Formula & Symmetry & System & Functional & Remark & Total energy with respect to the ferromagnetically initialised solution [meV per Co atom] \\
\hline
Ag2 Au1 Co1 & Pmm2 & no spin & GGA-PBEsol & - & 268.7 \\
Ag1 Co1 & P6_3/mmc & no spin & GGA-PBEsol & - & 308.1 \\
Co4 La1 P4 Y1 & C2/m & no spin & LDA (VWN) & doubtful: it includes the strain energy of another functional's geometry & 23.40 \\
Co3 Pd1 & Imm2 & no spin & GGA-PBEsol & doubtful: it includes the strain energy of another functional's geometry & 374.5 \\
L11 CoPt & R-3m & no spin & GGA-PBE & doubtful: it includes the strain energy of another functional's geometry & 389.4 \\
C15 HfCo2 & Fd-3m & no spin & r²SCAN & doubtful: it includes the strain energy of another functional's geometry & 152.9 \\
Co3 Ge1 Pd3 Si2 & P-6 & no spin & GGA-PBEsol & doubtful: it includes the strain energy of another functional's geometry & 11.13 \\
shandite-type Co3Sn2S2 & - & no spin & GGA-PBE & doubtful: it includes the strain energy of another functional's geometry & 22.38 \\